Q: What does DD-RSH-CAM give for Ru on Ga's site in luzonite Ga3AlAs4 in P-43m (an ordered alloy)?
A: The nearest-neighbour Ru–As distance, charge state +1 is 2.36 Å, the off-center displacement of Ru (charge state +1) is 0.02 Å, the nearest-neighbour Ru–As distance, charge state 0 is 2.38 Å, the off-center displacement of Ru (charge state 0) is 0.12 Å, the nearest-neighbour Ru–As distance, charge state -1 is 2.42 Å and the off-center displacement of Ru (charge state -1) is 0.01 Å.